We ran PBEsol ΔSCF on HSE06 geometries on a Si atom (bonded to 3 O at 1.64 Å and 1 Si at 2.41 Å; 1.4 Å from the defect's centre; 2.6 Å into the amorphous SiO2 from the interface at the Si face (0001) of 4H-SiC) at an O vacancy (charge +2; 2.7 Å into the amorphous SiO2 from the interface at the Si face (0001) of 4H-SiC) in a stack of SiO2 on polar 4H-SiC surfaces (remark: atoms' shifts narrowly missed their lab check; one small model of the interface; the frozen core made Si's shifts 12% too large in test molecules; not converged with the cell's size) and found that its EB(Si 2p, with defect) − EB(Si 2p, same atom without defect) is -0.20 eV and its Si 2p initial-state shift referenced to the same atom without the defect is 0.23 eV. When a Si atom (bonded to 1 F at 1.57 Å and 3 O at 1.61 to 1.67 Å; bonded to the added F; 1.4 Å into the amorphous SiO2 from the interface) at an O vacancy with added 2 F (charge 0; 0.1 Å into the amorphous SiO2 from the interface) in a stack of amorphous SiO2 with a monoclinic HfO2(001) overlayer is calculated with PBEsol ΔSCF on HSE06 geometries (remark: atoms' shifts narrowly missed their lab check; one small model of the interface; atoms move off their sites; the frozen core made Si's shifts 12% too large in test molecules), the EB(Si 2p, with defect) − EB(Si 2p, same atom without defect) is 0.75 eV, the Si 2p initial-state shift referenced to the same atom without the defect is 0.48 eV and the final-state component of the Si 2p CLS vs. the same atom in the defect-free cell is 0.27 eV. We ran HSE06 ΔSCF on a Si atom (bonded to 1 H at 1.49 Å and 3 Si at 2.27 to 2.36 Å; bonded to the added H; 2.0 Å into the Si from the interface) at a Si vacancy with added 2 H (charge +2; 2.9 Å into the Si from the interface) in a stack of SiO2 on Si(001) (model 3) (remark: atoms' shifts narrowly missed their lab check; one small model of the interface; atoms move off their sites; the frozen core made Si's shifts 12% too large in test molecules) and found that its silicon 2p core-electron binding energy relative to its average inside the Si with the defect absent is 0.05 eV. When a Si atom (bonded to 2 O at 1.59 to 1.60 Å, 1 H at 1.65 Å and 1 Si at 2.30 Å; bonded to the added H; 0.2 Å into the Si from the Si/SiO2 interface at the channel's upper face) at interstitial H (charge +1; 0.9 Å into the Si from the Si/SiO2 interface at the channel's upper face) in a stack of HfO2/SiO2/(001) Si heterostructure is calculated with HSE06 ΔSCF (remark: atoms' shifts narrowly missed their lab check; one small model of the interface; the frozen core made Si's shifts 12% too large in test molecules), the silicon 2p core-electron binding energy relative to its average inside the Si with the defect absent is 2.92 eV. We ran PBEsol ΔSCF on HSE06 geometries on a Si atom (bonded to 3 O at 1.59 to 1.73 Å and 1 N at 1.68 Å; 1.8 Å from the defect's centre; 1.4 Å into the amorphous Si4O5N2 from the interface) at an N vacancy (charge +1; 1.9 Å into the amorphous Si4O5N2 from the interface) in a stack of Si4O5N2/Si(001) (remark: atoms' shifts narrowly missed their lab check; one small model of the interface; atoms move off their sites; the frozen core made Si's shifts 12% too large in test molecules; includes this model's interface dipole) and found that its silicon 2p core-electron binding energy relative to its average inside the Si with the defect absent is 3.88 eV, its silicon 2p chemical shift excluding final-state screening, referred to the average photoemission line inside the Si without the defect is 2.22 eV and its Si 2p XPS shift, screening part (ref. average peak position inside defect-free silicon) is 1.66 eV. We ran HSE06 ΔSCF on a Si atom (bonded to 4 O at 1.58 to 1.64 Å; 3.9 Å from the defect's centre; 0.5 Å into the amorphous SiO2 from the interface) at interstitial H (charge +1; 1.0 Å into the amorphous SiO2 from the interface) in a stack of orthorhombic Hf0.5Zr0.5O2(100)/amorphous SiO2 stack (remark: atoms' shifts narrowly missed their lab check; one small model of the interface; the alloy is an ordered stand-in; the frozen core made Si's shifts 12% too large in test molecules) and found that its Si 2p binding energy shift relative to the average inside the defect-free amorphous SiO2 is -0.51 eV.